Computed values

polar orthorhombic (Pca21) Hf0.25Zr0.75O2 with Si on 3.12% of the cation sites, unstressed, one Zr24Hf7SiO64 special quasi-random structure, single-domain, long axis labelled 1, positive 3 along the polarization relative to the fluorite parent phase | r2SCAN+rVV10 | clamped-ion piezoelectric constant e33 0.62 C/m2 | e33, ionic part -2.34 C/m2 | frozen-ion elastic constant C33 438 GPa
polar orthorhombic (Pca21) Hf0.5Zr0.5O2 with Sn on 6.25% of the cation sites, (111) film at -2% biaxial strain, one quasi-random Hf15Zr15Sn2O64 cell, single domain, axis 1 the long one and 3 along the polarization as counted from fluorite | r2SCAN+rVV10 | clamped-ion piezoelectric constant e33 0.63 C/m2 | e33, ionic part -2.66 C/m2 | frozen-ion elastic constant C33 458 GPa
cation–anion codoped Pca2₁ ZrO2 (La on 6.25% of cation sites, Cl on 3.12% of anion sites), unstressed, one Zr30La2O62Cl2 special quasi-random structure, single-domain, long axis labelled 1, positive 3 along the polarization relative to the fluorite parent phase | r2SCAN+rVV10 | clamped-ion piezoelectric constant e33 0.59 C/m2 | e33, ionic part -2.47 C/m2 | frozen-ion elastic constant C33 394 GPa
polar orthorhombic (Pca21) Hf0.5Zr0.5O2 with Ge on 6.25% of the cation sites and Ce on 6.25% of the cation sites, stress-free, one quasi-random Hf14Zr14Ge2Ce2O64 cell, single domain, axis 1 the long one and 3 along the polarization as counted from fluorite | r2SCAN+rVV10 | clamped-ion piezoelectric constant e33 0.57 C/m2 | e33, ionic part -2.51 C/m2 | frozen-ion elastic constant C33 437 GPa
polar Pca2₁ phase of ZrO2 with 6.25 cat.% Ca and compensating vacancies on 3.12% of O sites, (111)-oriented film, ε = 0% (biaxial), one Zr30Ca2O62 special quasirandom structure, monodomain, x1 along the long cell axis, x3 along P referenced to fluorite | r2SCAN+rVV10 (remark: the polar phase is strongly distorted) | clamped-ion piezoelectric constant e33 0.43 C/m2 | e33, ionic part -0.07 C/m2 | frozen-ion elastic constant C33 437 GPa